r²SCAN run on KAsF6 (space group R-3), (10-10) surface plane finished: surface energy per unit area = 0.1 J/m^2
GGA-PBEsol run on RhCu8 (space group I4/mmm), (411) surface finished: surface energy per unit area = 1.9 J/m^2
r2SCAN+rVV10 run on Zr5Sn3B (space group P63/mcm), (11-20) surface plane finished: surface energy per unit area = 1.8 J/m^2
r2SCAN+rVV10 run on chalcopyrite ZnGeSb2 (space group I-42d), (102) surface finished: surface energy per unit area = 0.7 J/m^2